C2/m β-Ga2O3 as a free-standing (100) film of 6 cation layers, hkl in the 12.2 × 3.0 × 5.8 Å setting, 2×1 supercell, unpassivated, 2 Mg-substituted Ga sites and 1 O vacancy per 35 Å² cell, dopants in the centre of the film by one-shot HSE06 on r2SCAN+rVV10 orbitals and geometries (remark: not checked against measurements) → solution energy (taking up rock-salt MgO and giving off β-Ga2O3) 0.891 eV per Mg